Computed values

At the r²SCAN+rVV10 level, a free-standing GeO2(110) thin film (rutile, P42/mnm, 6 cation layers) (p(2×1), clean surfaces, 2 substitutional La at Ge sites with 1 O vacancy per 36 Å² cell, dopants in the surface cation layer) (remark: not checked against measurements) shows an average effective coordination number of La of 5.5, an average bond length around lanthanum of 2.396 Å, an average Bader charge on the lanthanum atoms of 2.21 e, a La–La nearest-neighbour separation of 3.70 Å, a shortest La–vacancy distance d(La–V_O) of 0.68 Å and a mean bond-vector change far from the dopant atoms of 0.01 Å.